We ran PET-OMat-S (machine-learned potential) on Ca4Cu3AuGa2 in Cm and found that its transverse wave speed cT in a polycrystalline solid is 1.961 km/s and its Debye temperature ΘD from the average sound velocity is 234.7 K.

We ran MACE-MPA-0 (machine-learned potential) on rhombohedral Cu2AlGa3O8 in R-3m, rhombohedral and found that its transverse wave speed cT in a polycrystalline solid is 3.128 km/s and its Debye temperature ΘD from the average sound velocity is 478.0 K.

We ran DFT (PBEsol) on triclinic CaMg3P2N6 in P1, triclinic and found that its transverse wave speed cT in a polycrystalline solid is 5.013 km/s and its Debye temperature ΘD from the average sound velocity is 736.1 K.

When triclinic Ge2Al3GaO8 in P1, triclinic is calculated with DFT (PBEsol), the transverse wave speed cT in a polycrystalline solid is 2.794 km/s and the Debye temperature ΘD from the average sound velocity is 384.3 K.

We ran rigid-ion Morse (force field) on monoclinic Ba2SiGeO6 in P2_1, monoclinic and found that its transverse wave speed cT in a polycrystalline solid is 2.025 km/s and its Debye temperature ΘD from the average sound velocity is 260.9 K.

We ran PET-OMAD-S (machine-learned potential) on monoclinic Mg2Ge2AsP3 in C2, monoclinic and found that its transverse wave speed cT in a polycrystalline solid is 2.891 km/s and its Debye temperature ΘD from the average sound velocity is 340.6 K.

When monoclinic Cd2Si2PSbAs2 in C2, monoclinic is calculated with SG4, the transverse wave speed cT in a polycrystalline solid is 2.430 km/s and the Debye temperature ΘD from the average sound velocity is 279.7 K.

When monoclinic Mg2SnPb3As4 in Pm, monoclinic is calculated with MACE-MPA-0 (machine-learned potential), the transverse wave speed cT in a polycrystalline solid is 1.478 km/s and the Debye temperature ΘD from the average sound velocity is 164.7 K.

When SnPbSSe in Cm is calculated with MACE-MPA-0 (machine-learned potential), the transverse wave speed cT in a polycrystalline solid is 1.495 km/s and the Debye temperature ΘD from the average sound velocity is 164.6 K.

We ran DFT (PBEsol) on orthorhombic Mg2Zn2STe3 in Pmm2, orthorhombic and found that its transverse wave speed cT in a polycrystalline solid is 1.993 km/s and its Debye temperature ΘD from the average sound velocity is 219.5 K.

We ran DFT (PBEsol) on monoclinic Li3BiSe3S in Cm, monoclinic and found that its transverse wave speed cT in a polycrystalline solid is 1.312 km/s and its Debye temperature ΘD from the average sound velocity is 152.0 K.

When monoclinic CdHg3SSeTe2 in Cm, monoclinic is calculated with DFT (PBEsol), the transverse wave speed cT in a polycrystalline solid is 1.319 km/s and the Debye temperature ΘD from the average sound velocity is 141.8 K.

We ran DFT (PBEsol) on monoclinic Li2CdSnTeSe3 in Cm, monoclinic and found that its transverse wave speed cT in a polycrystalline solid is 1.607 km/s and its Debye temperature ΘD from the average sound velocity is 179.0 K.

When tetragonal InGa2Al2P5 in I-4m2, tetragonal is calculated with DFT (PBEsol), the transverse wave speed cT in a polycrystalline solid is 3.514 km/s and the Debye temperature ΘD from the average sound velocity is 420.3 K.

We ran PBEsol+D3(BJ) on orthorhombic MgZn3S2Te2 in Amm2, orthorhombic and found that its transverse wave speed cT in a polycrystalline solid is 2.051 km/s and its Debye temperature ΘD from the average sound velocity is 239.9 K.

We ran PET-OMat-S (machine-learned potential) on Pt2CoNiCu2Al4 in Cm and found that its transverse wave speed cT in a polycrystalline solid is 2.446 km/s and its Debye temperature ΘD from the average sound velocity is 334.2 K.

When EuIr3B2 in P6/mmm is calculated with hybrid DFT (HSE06), the transverse wave speed cT in a polycrystalline solid is 3.116 km/s and the Debye temperature ΘD from the average sound velocity is 432.7 K.

We ran PET-MAD-S 1.6 (machine-learned potential) on Nb4MoWC2N4 in Cm and found that its transverse wave speed cT in a polycrystalline solid is 4.416 km/s and its Debye temperature ΘD from the average sound velocity is 657.5 K.

We ran hybrid DFT (HSE06) on monoclinic CdI2Cl in C2, monoclinic and found that its transverse wave speed cT in a polycrystalline solid is 0.703 km/s and its Debye temperature ΘD from the average sound velocity is 64.62 K.

We ran DFT (PBEsol) on tetragonal Sr2HfS4 in I4/mmm, tetragonal and found that its transverse wave speed cT in a polycrystalline solid is 2.652 km/s and its Debye temperature ΘD from the average sound velocity is 300.9 K.

We ran DFT (r2SCAN) on tetragonal EuCuCoP2 in I-4m2, tetragonal and found that its transverse wave speed cT in a polycrystalline solid is 2.651 km/s and its Debye temperature ΘD from the average sound velocity is 352.5 K.

We ran DFT (PBEsol) on Ca6SeSTe4 in C2/m and found that its transverse wave speed cT in a polycrystalline solid is 2.619 km/s and its Debye temperature ΘD from the average sound velocity is 282.8 K.

When orthorhombic WCoPt in Imm2, orthorhombic is calculated with DFT (PBEsol), the transverse wave speed cT in a polycrystalline solid is 2.754 km/s and the Debye temperature ΘD from the average sound velocity is 385.2 K.

We ran MACE-MPA-0+D3(BJ) (machine-learned potential) on monoclinic ZnCd3O2S2 in C2, monoclinic and found that its transverse wave speed cT in a polycrystalline solid is 1.847 km/s and its Debye temperature ΘD from the average sound velocity is 233.6 K.

We ran DFT (PBEsol) on triclinic Ag4Zn2Si2Se3S5 in P1, triclinic and found that its transverse wave speed cT in a polycrystalline solid is 2.041 km/s and its Debye temperature ΘD from the average sound velocity is 246.4 K.

We ran DFT (PBEsol) on GaIn4BAs6 in Cm and found that its transverse wave speed cT in a polycrystalline solid is 2.262 km/s and its Debye temperature ΘD from the average sound velocity is 259.1 K.

When tetragonal Mn2Ru4Al3In3 in I4/mmm, tetragonal is calculated with DFT (PBEsol), the transverse wave speed cT in a polycrystalline solid is 2.698 km/s and the Debye temperature ΘD from the average sound velocity is 366.0 K.

We ran HISS on orthorhombic K4Ca2Cd2Bi3Sb in Fmm2, orthorhombic and found that its transverse wave speed cT in a polycrystalline solid is 1.658 km/s and its Debye temperature ΘD from the average sound velocity is 165.5 K.

When cubic Sc4Pt4Bi3Sb in P-43m, cubic is calculated with DFT (PBEsol), the transverse wave speed cT in a polycrystalline solid is 2.146 km/s and the Debye temperature ΘD from the average sound velocity is 255.0 K.

When In4Al2NSb3As2 in Pm is calculated with PET-OMat-S (machine-learned potential), the transverse wave speed cT in a polycrystalline solid is 2.164 km/s and the Debye temperature ΘD from the average sound velocity is 237.0 K.

We ran PET-OMat-S (machine-learned potential) on CdHgZn3S3Te2 in Cm and found that its transverse wave speed cT in a polycrystalline solid is 1.965 km/s and its Debye temperature ΘD from the average sound velocity is 220.9 K.

We ran DFT (PBEsol) on rhombohedral BaMoF6 in R-3, rhombohedral and found that its transverse wave speed cT in a polycrystalline solid is 2.041 km/s and its Debye temperature ΘD from the average sound velocity is 238.5 K.